DFT results

According to rev-vdW-DF2, Al(NMe2)3 adsorbed on bare Rh(111) (molecularly adsorbed at 1.01 per nm²) (remark: the same calculation in r2SCAN+rVV10 missed its lab check; counts from the monomer, though the vapour can be largely dimers) has an adsorption energy, negative when adsorption is favourable of -3.24 eV.
At the rev-vdW-DF2 level, IrCp(CO)2 adsorbed on Ir(211) (remark: this method missed its lab check; a pose with a barely broken bond is lower; some starts fell apart, so it may be short-lived) shows a surface binding energy of the adsorbate, E<sub>b</sub> (negative if bound) of -4.90 eV and a formation energy relative to Ir(s), CH<sub>4</sub>(g), H<sub>2</sub>O(g) and H<sub>2</sub>(g) of 5.44 eV.
According to HSE06-D3//r2SCAN+rVV10, atomic N adsorbed on the clean In<sub>0.5</sub>Ga<sub>0.5</sub>As(110) surface (surface coverage 0.69 /nm²) (remark: the same calculation in r2SCAN+rVV10 missed its lab check; the alloy is an ordered stand-in; a bond of the surface opens) has an adsorption energy, negative when adsorption is favourable of -2.97 eV and an E<sub>ad</sub> referenced to 0.5 N<sub>2</sub> of 1.93 eV.
At the HSE06-D3//r2SCAN+rVV10 level, Hf(OEt)4 adsorbed on Si(100)-(2×1), with one OH and one H on each dimer, and every OH on the same side of the row (coverage 0.42 per nm², intact) (remark: not checked against measurements; partly dissociated, with a bond stretched by over 18%; counts from the monomer, though the vapour can be largely dimers; a bond of the surface opens) shows an adsorption energy, negative when adsorption is favourable of -1.44 eV.
According to RPBE//rev-vdW-DF2, Ni(acac)2 adsorbed on Al/Ni-terminated NiAl(110) precovered with 2.4 CH3 per nm² (1.64 nm² cell, acac: acetylacetonate) (remark: the same calculation in rev-vdW-DF2 missed its lab check on clean surfaces) has a surface binding energy of the adsorbate, E<sub>b</sub> (negative if bound) of 0.38 eV and a change in adsorbate binding energy from the clean surface (positive = weakened, negative = strengthened) of 0.32 eV.
According to rev-vdW-DF2, PH3 adsorbed on bare Cu(111) (coverage 1.14 per nm², intact) (remark: the same calculation in r2SCAN+rVV10 missed its lab check) has an adsorption energy, negative when adsorption is favourable of -0.79 eV.
According to HSE06-D3//r2SCAN+rVV10, clean α-MoO<sub>3</sub>(010) with an adsorbed F atom (surface coverage 0.77 /nm²) (remark: not checked against measurements) has an adsorption energy, negative when adsorption is favourable of -0.37 eV and an E<sub>ad</sub> referenced to 0.5 F<sub>2</sub> of 0.40 eV.
At the r2SCAN+rVV10//rev-vdW-DF2 level, AlH3(N(CH3)3) adsorbed on Ru(0001) precovered with 13.8 Al per nm² (1.02 nm² cell) (remark: the same calculation in rev-vdW-DF2 missed its lab check on clean surfaces; an adsorbed state may be short-lived) shows a surface binding energy of the adsorbate, E<sub>b</sub> (negative if bound) of -1.25 eV.
According to r2SCAN+rVV10, atomic O adsorbed on fluorinated rutile TiO2(110), with 5.2 terminal F and 5.2 bridging F per nm² (surface coverage 0.87 /nm²) (remark: not checked against measurements; depends on the slab's thickness; the surface is metastable, as it has a lower form) has an adsorption energy, negative when adsorption is favourable of -1.35 eV and an E<sub>ad</sub> referenced to 0.5 O<sub>2</sub> of 1.48 eV.
At the optB88-vdW//rev-vdW-DF2 level, the Al(CH<sub>3</sub>CH(CH<sub>2</sub>)CH<sub>3</sub>)2I surface species on the Al-terminated (110) facet of Al<sub>3</sub>Ti (remark: the same calculation in rev-vdW-DF2 missed its lab check; some starts fell apart, so it may be short-lived) shows a surface binding energy of the adsorbate, E<sub>b</sub> (negative if bound) of -1.50 eV and a formation energy relative to Al(s), CH<sub>4</sub>(g), HI(g) and H<sub>2</sub>(g) of 2.39 eV.
According to optB88-vdW//rev-vdW-DF2, Al(CH3)3 adsorbed on Al-terminated θ-CuAl2(001) precovered with 1.6 acac per nm² (1.83 nm² cell, acac: acetylacetonate) (remark: the same calculation in rev-vdW-DF2 missed its lab check on clean surfaces; the surface itself rearranges) has a surface binding energy of the adsorbate, E<sub>b</sub> (negative if bound) of -1.23 eV.
At the ωB97M-V//r2SCAN+rVV10 level, ZrCp2Me2 adsorbed on hydroxylated α-Al2O3(0001), with 15.3 bridging OH per nm² (molecularly adsorbed at 0.73 per nm²) (remark: not checked against measurements) shows an adsorption energy, negative when adsorption is favourable of -0.93 eV.
At the RPBE//rev-vdW-DF2 level, SiCl<sub>2</sub> on W(110) (remark: the same calculation in rev-vdW-DF2 missed its lab check; some starts fell apart, so it may be short-lived) shows a surface binding energy of the adsorbate, E<sub>b</sub> (negative if bound) of -2.14 eV and a formation energy (gas-phase references: HCl, SiH<sub>4</sub>, H<sub>2</sub>) of -2.22 eV.
According to HSE06-D3//r2SCAN+rVV10, AlCl3 adsorbed on chlorinated m-HfO2(-111) (2.3 nm⁻² terminal Cl, 6.9 nm⁻² bridging Cl) (non-dissociative adsorption, θ = 0.76 nm⁻²) (remark: not checked against measurements; counts from the monomer, though the vapour can be largely dimers) has an adsorption energy, negative when adsorption is favourable of -1.19 eV.
At the RPBE//rev-vdW-DF2 level, Al(N(CH3)2)3 adsorbed on Al-terminated Al3Ta(110) (remark: the same calculation in rev-vdW-DF2 missed its lab check) shows a surface binding energy of the adsorbate, E<sub>b</sub> (negative if bound) of -1.16 eV and a formation energy relative to Al(s), CH<sub>4</sub>(g), NH<sub>3</sub>(g) and H<sub>2</sub>(g) of 5.30 eV.
According to RPA@PBEsol//r2SCAN+rVV10, H2S adsorbed on hydroxylated rutile SnO2(110), with 4.7 terminal OH and 4.7 bridging OH per nm² (coverage 0.78 per nm², intact) (remark: not checked against measurements; depends on the slab's thickness) has an adsorption energy, negative when adsorption is favourable of -0.22 eV.
According to rev-vdW-DF2, HfI<sub>4</sub> adsorbed on the bare (110) facet of Mo (molecularly adsorbed at 0.89 per nm²) (remark: the same calculation in r2SCAN+rVV10 missed its lab check; partly dissociated, with a bond stretched by over 18%) has an adsorption energy, negative when adsorption is favourable of -5.23 eV.
According to RPA@PBEsol//r2SCAN+rVV10, atomic F adsorbed on bare NiSi(010), in the setting Pnma, whose b is the shortest axis (coverage 0.89 per nm²) (remark: not checked against measurements; the thin slab distorts; the surface is metastable, as it has a lower form) has an adsorption energy, negative when adsorption is favourable of -4.97 eV.
At the rev-vdW-DF2 level, cyclic CH(CH<sub>2</sub>CH<sub>3</sub>)CH<sub>2</sub>CH<sub>2</sub>CH<sub>2</sub>CH<sub>2</sub> adsorbed on Al-terminated RuAl(100) (remark: this method missed its lab check) shows a surface binding energy of the adsorbate, E<sub>b</sub> (negative if bound) of -0.57 eV and a formation energy w.r.t. CH<sub>4</sub>(g) + H<sub>2</sub>(g) of 4.07 eV.
At the optB88-vdW//rev-vdW-DF2 level, the HF–TiSi<sub>2</sub>(131) adsorption system (Strukturbericht C54 substrate, Si/Ti termination, Miller indices in the a < b < c setting) (remark: the same calculation in rev-vdW-DF2 missed its lab check) shows a surface binding energy of the adsorbate, E<sub>b</sub> (negative if bound) of -0.82 eV.
According to r2SCAN+rVV10, ClF3 adsorbed on a free sheet of graphene (coverage 0.77 per nm², intact) (remark: not checked against measurements) has an adsorption energy, negative when adsorption is favourable of -0.39 eV.
At the r2SCAN+rVV10 level, H<sub>2</sub>S on θ-TaN(0001) with a full NH layer in place of the next N layer (molecularly adsorbed at 1.12 per nm²) (remark: not checked against measurements; an idealized termination) shows an adsorption energy, negative when adsorption is favourable of -0.26 eV.
At the HSE06-D3//r2SCAN+rVV10 level, Sn(OtBu)4 adsorbed on α-cristobalite SiO2(101) with 4.9 single silanols per nm² (molecularly adsorbed at 0.61 per nm²) (remark: the same calculation in r2SCAN+rVV10 missed its lab check) shows an adsorption energy, negative when adsorption is favourable of -1.27 eV.
At the RPBE//rev-vdW-DF2 level, MoO<sub>2</sub>Br adsorbed on the Si-terminated (112) surface of tetragonal MoSi<sub>2</sub> (remark: the same calculation in rev-vdW-DF2 missed its lab check; the surface itself rearranges) shows a surface binding energy of the adsorbate, E<sub>b</sub> (negative if bound) of -3.61 eV and a formation energy relative to Mo(s), HBr(g), H<sub>2</sub>O(g) and H<sub>2</sub>(g) of -2.38 eV.
At the r2SCAN+rVV10 level, tBuCOOH adsorbed on bare RuO2(110) (molecularly adsorbed at 0.85 per nm²) (remark: this method missed its lab check; the slab's magnetism is unchecked; the slab's magnetism is probably much exaggerated; at best metastable, as a reacted form is lower in r2SCAN+rVV10) shows an adsorption energy, negative when adsorption is favourable of -1.01 eV.
According to RPBE//rev-vdW-DF2, the SiCl<sub>2</sub>I<sub>2</sub>/TiSi(210) adsorption system (Si-terminated surface, crystal axes chosen so that b < c < a) (remark: the same calculation in rev-vdW-DF2 missed its lab check; an adsorbate has partly split; some starts fell apart, so it may be short-lived) has a surface binding energy of the adsorbate, E<sub>b</sub> (negative if bound) of -0.50 eV and a formation energy ΔE<sub>f</sub> with respect to gaseous HCl, SiH<sub>4</sub>, HI and H<sub>2</sub> of -3.00 eV.
At the CCSD(T)-corrected RPA+rSE//r2SCAN+rVV10 level, clean beta-phase Si<sub>3</sub>N<sub>4</sub>(0001) substrate after HfCl<sub>4</sub> adsorption (molecularly adsorbed at 0.67 per nm²) (remark: not checked against measurements; partly dissociated, with a bond stretched by over 18%; the surface is metastable, as it has a lower form) shows an adsorption energy, negative when adsorption is favourable of -5.92 eV.
According to rev-vdW-DF2, H<sub>2</sub>O on the clean TiN(111) surface, Ti-terminated (molecularly adsorbed at 1.08 per nm²) (remark: the same calculation in r2SCAN+rVV10 missed its lab check; at best metastable, as a reacted form is lower in r2SCAN+rVV10) has an adsorption energy, negative when adsorption is favourable of -0.80 eV.
According to optB88-vdW//rev-vdW-DF2, SiH<sub>2</sub>Cl<sub>2</sub> on Si-terminated CoSi<sub>2</sub>(111) with 5.4 preadsorbed SiCl per nm² (surface cell area 1.12 nm²) (remark: the same calculation in rev-vdW-DF2 missed its lab check on clean surfaces) has a surface binding energy of the adsorbate, E<sub>b</sub> (negative if bound) of -0.66 eV and a change in adsorbate binding energy from the clean surface (positive = weakened, negative = strengthened) of -0.22 eV.
According to rev-vdW-DF2//r2SCAN+rVV10, ZrCl<sub>4</sub>/Si<sub>0.5</sub>Ge<sub>0.5</sub>(100) with OH bonded to the dimer Si and H bonded to the dimer Ge, alternating from side to side along the row (molecularly adsorbed at 0.82 per nm²) (remark: not checked against measurements; one random arrangement of the alloy) has an adsorption energy, negative when adsorption is favourable of -1.06 eV.
At the rev-vdW-DF2//r2SCAN+rVV10 level, hydroxylated monoclinic ZrO<sub>2</sub>(-111) (4.5 bridging OH per nm²) with adsorbed SnCl<sub>4</sub> (molecularly adsorbed at 0.75 per nm²) (remark: not checked against measurements; a bond of the surface opens) shows an adsorption energy, negative when adsorption is favourable of -2.22 eV.
At the optB88-vdW//rev-vdW-DF2 level, Al(Me-amd)I2 adsorbed on Al/Sc-terminated Al3Sc(111) (Me-amd: N,N'-dimethylacetamidinate) (remark: the same calculation in rev-vdW-DF2 missed its lab check; an adsorbate has partly split; some starts fell apart, so it may be short-lived) shows a surface binding energy of the adsorbate, E<sub>b</sub> (negative if bound) of -2.13 eV and a formation energy E<sub>f</sub> with respect to solid aluminum and gaseous CH<sub>4</sub>, NH<sub>3</sub>, HI and H<sub>2</sub> of -1.26 eV.